DFT results

α-cristobalite SiO2(101) with 4.9 single silanols per nm², band of the symmetric Si-Cl stretch of Cl bonded to Si (one mode per cell) at the reacting site after the step O-SiMe3* + SiCl4 → O-SiCl3* + SiMe3Cl (earlier: SiMe3(NMe2) binds at O-H and loses NMe2 as HNMe2), 1.6 nm² cell by r²SCAN+rVV10 (remark: such values missed their lab check in r2SCAN+rVV10; the product may have lower forms; less sure, as it couples to atoms that were held) => harmonic vibrational frequency 456 cm^-1, harmonic wavenumber with deuterium substituted for hydrogen 455 cm^-1